Computed values

formula; case; method; remark; activation energy of the vacancy hop relative to that of Nb itself (difference in barriers minus vacancy binding) [eV]
substitutional In on the Nb site in amorphous NbN; site average; PBEsol on r²SCAN geometries; "not checked against measurements; a learned potential made the glass; some hops differ from the host atom's; some hops end in hardly any well; sites were chosen for an easy hop of the host's atom"; -1.58